Computed values

## calcium fluoride (Fm-3m), substitutional gallium on the calcium site
DD-RSH-CAM results
remark: this charge state isn't settled
nearest-neighbour Ga–F distance, charge state +1: 1.80 angstrom
displacement of Ga from the lattice site in charge state +1: 0.01 angstrom
nearest-neighbour Ga–F distance, charge state -1: 2.57 angstrom
displacement of Ga from the lattice site in charge state -1: 0.01 angstrom
nearest-neighbour Ga–F distance, charge state -4: 2.50 angstrom
displacement of Ga from the lattice site in charge state -4: 0.97 angstrom